Computed values

Calculations on the (11-20) surface of CaCN2 (R-3m) (7.4 Å film) with LDA (remark: doubtful: it includes the strain energy of another functional's geometry) yield a surface energy σ of 0.82 J m-2. With GGA-PBE, we obtain for a (11-20)-oriented Zn3CdS4 surface (P3m1) (9.8 Å thick film) a mean NN distance of 2.337 Å, a separation of the film's two opposite outermost atomic planes of 8.696 Å and a shortest nearest-neighbor distance of 2.259 Å.